First-principles data

La₃BiTe₂ (space group C2/m, no. 12) was studied in DFT-r2SCAN, where its electronic DOS in a window of about ±0.4 eV centered on the Fermi energy equals 0.593 states/eV per atom, its VRH shear modulus G equals 28.10 GPa, its polycrystalline Young's modulus (Hill) equals 72.07 GPa, its ν_VRH equals 0.282, its longitudinal sound velocity v_l (polycrystalline) equals 3.655 km s⁻¹ and its polycrystalline transverse sound velocity equals 2.013 km s⁻¹.
Within DFT-r2SCAN, HfTiBi(100) surface (space group Pnma, no. 62) (10.9 Å thick film) is found to have a mean nearest-neighbour (NN) spacing of 2.801 angstrom, a film thickness t from the outermost nuclear positions of 9.370 angstrom and a minimum atomic pair distance r_min of 2.642 angstrom.
A neutral manganese-site vacancy in a sheet of CdMn₂Br₆ (supercell of 36 atoms) was studied in DFT-PBEsol, where its total magnetic moment per cell equals 33 μ_B and its largest local spin magnetic moment μ_spin equals 4.473 μ_B.
TiMnRh₂(110) surface (space group P4/mmm, no. 123) (8.7 Å thick film) was studied in DFT (LDA), where its electronic DOS in a window of about ±0.2 eV centered on the Fermi energy equals 0.811 states/eV per atom, its near-E_F spin polarization equals 14.56 % and its largest local spin magnetic moment μ_spin equals 3.685 μ_B.